First-principles data

Calculations on NaLi3Sn2O6 (P1) with DFT-PBEsol (remark: doubtful: the cell and its end members may not have kept one structure) yield an energy of mixing from Na2SnO3 and Li2SnO3 in the C2/c structure of 18.18 meV/atom.